DFT results

Task: estimate the DFT-PBEsol result for YBiO4 (C2/c).
Answer: lowest zone-center optical phonon frequency (negative if imaginary) 99.33 cm^-1

Task: estimate the PET-OMat-S (machine-learned potential) result for BaAgIn2Ge (Imm2).
Answer: lowest zone-center optical phonon frequency (negative if imaginary) 22.11 cm^-1

Task: estimate the AK13 result for KInSi2O6 (C2/c).
Answer: relative permittivity ε_r (electronic contribution, averaged over directions) 2.735 and direction-averaged n(0) 1.654

Q: What does DFT-PBEsol give for SnCd6S3Te4 (Imm2)?
A: The density is 6.582 g cm⁻³, the average nearest-neighbour interatomic distance is 2.709 Å, the a is 5.573 Å, the b is 29.64 Å and the c-axis lattice parameter is 4.275 Å.